Calculated properties

tetragonal Zr2PbBaO6 (P4/mmm, #123) by MACE-MPA-0 (machine-learned potential) → average volume per atom 15.2 Å3/atom